DFT results

When a (1 0 0) slab of Cd₂MgSSe₂ [Imm2] (12.6 Å film) is calculated with PBEsol+D3(BJ) (remark: doubtful: it includes the strain energy of another functional's geometry), the surface energy is 0.62 J/m2.

When a (1 0 0) slab of ZnHg₂Cd₂S₅ [I4̄m2] (6.1 Å film) is calculated with SevenNet-l3i5+D3(BJ) (machine-learned potential), the surface energy is 0.51 J/m2.

We ran MACE-MPA-0 (machine-learned potential) on a (0 0 1) slab of VLaO₄ [I4₁/a] (14.8 Å film) and found that its surface energy is 0.69 J/m2.

We ran r2SCAN on a (0 0 1) slab of Ni₄Cr [I4/m] (6.9 Å film) and found that its surface energy is 2.24 J/m2.

We ran MACE-MPA-0 (machine-learned potential) on a (1 0 0) slab of NiIr₃ [I4/mmm] (9.4 Å film) and found that its surface energy is 2.59 J/m2.

We ran r2SCAN on a (1 0 1) slab of PdRuTi₄ [P4/mmm] (11.7 Å film) and found that its surface energy is 2.38 J/m2.

When a (112̄0) slab of LaSF [P6̄m2] (12.3 Å film) is calculated with HSE06, the surface energy is 0.85 J/m2.

We ran r²SCAN+SOC on a (112̄0) slab of TaLaSi₃ [P6₃/mmc] (9.3 Å film) (remark: doubtful: it includes the strain energy of another functional's geometry) and found that its surface energy is 1.72 J/m2.